Within r2SCAN, amorphous Ru₅₀Zr₅₀ with one Ru atom replaced by Si (unweighted average over sites) (remark: this method missed its lab check; a learned potential made the glass; sites were chosen for an easy hop of the host's atom) is found to have an activation energy of the vacancy hop relative to Ru's own (barrier difference less binding) of 0.53 eV.

amorphous Ru₇₀Ta₃₀ with one Ru atom replaced by La (unweighted average over sites) was studied in r2SCAN (remark: this method missed its lab check; a learned potential made the glass; some hops differ from the host atom's; only 1 site gave a value; sites were chosen for an easy hop of the host's atom), where its activation energy of the vacancy hop relative to Ru's own (barrier difference less binding) equals -2.95 eV.